Simulation summary

Crystal & Space group & System & Functional & Vacuum work function [eV] \\
\hline
YMg5 & R32, #155 & (10-10)-oriented surface, 8.0-Å-thick slab & r²SCAN & 3.31 \\